PBEsol run on AlB2-type VB2 [P6/mmm, hexagonal], (11-20) slab, 9.0 Å thick film finished: DOS within ~0.2 eV of E_F = 0.443 states/eV per atom
PBE+D3(BJ) run on Ca2Au2Pb [P4/mbm, tetragonal], (100) slab, 3.9 Å thick film (remark: doubtful) finished: DOS within ~0.2 eV of E_F = 0.568 states/eV per atom
AM05 run on NbW2Mo2 [Fmm2, orthorhombic], (010) slab, 4.5 Å thick film finished: DOS within ~0.2 eV of E_F = 0.907 states/eV per atom
PBE run on bcc Fe [Im-3m] finished: DOS within ~0.2 eV of E_F = 0.905 states/eV per atom, ⟨v_F⟩ = 4.102 10⁵ m/s, spin polarisation near the Fermi level = 48.68 %, maximum site-projected spin moment = 2.165 μ_B [experiment: ordered moment = 2.2 μB (bcc, for Fe, 0 K, neutron diffraction)]
PBE run on Pb2CGe [P6_3mc, hexagonal], (10-10) slab, 3.6 Å thick film finished: DOS within ~0.2 eV of E_F = 0.181 states/eV per atom
LDA run on HfSe, (11-20) film, about 9 Å thick finished: DOS within ~0.2 eV of E_F = 0.612 states/eV per atom
r2SCAN run on Mn2PdNi, (110) thin film, around 8 Å in thickness, indices relative to the ordered structure's axes finished: DOS within ~0.2 eV of E_F = 0.539 states/eV per atom, spin polarisation near the Fermi level = -40.06 %, maximum site-projected spin moment = 3.997 μ_B
PBE run on W2AlSi3 [P4mm], (110) surface, 4.6 Å film finished: DOS within ~0.2 eV of E_F = 0.568 states/eV per atom
PBE run on Si3CGe2 [Imm2, orthorhombic] finished: DOS within ~0.2 eV of E_F = 0.083 states/eV per atom
r2SCAN run on CuZr2, (001) thin film, thickness: approx. 11 Å finished: DOS within ~0.2 eV of E_F = 1.597 states/eV per atom
r2SCAN run on TiMoPt2Ni2 [Cm], (010) surface, 5.5 Å film finished: DOS within ~0.2 eV of E_F = 0.875 states/eV per atom
LDA run on Ta3CN2 [Amm2, orthorhombic], (010) slab, 13.8 Å thick film finished: DOS within ~0.2 eV of E_F = 0.376 states/eV per atom
PBE+D3(BJ) run on Al2PbGeI2 [P3m1, trigonal] finished: DOS within ~0.2 eV of E_F = 0.290 states/eV per atom
PBE run on Ti3CN2 [P2_1/m, monoclinic], (100) slab, 10.5 Å thick film finished: DOS within ~0.2 eV of E_F = 0.411 states/eV per atom
r2SCAN run on C11b Hf2Cu, (001) slab, 22.3 Å thick film finished: DOS within ~0.2 eV of E_F = 1.080 states/eV per atom
PBE run on TiNbO4 [I-4m2], (100) surface, 7.9 Å film (remark: doubtful) finished: DOS within ~0.2 eV of E_F = 0.274 states/eV per atom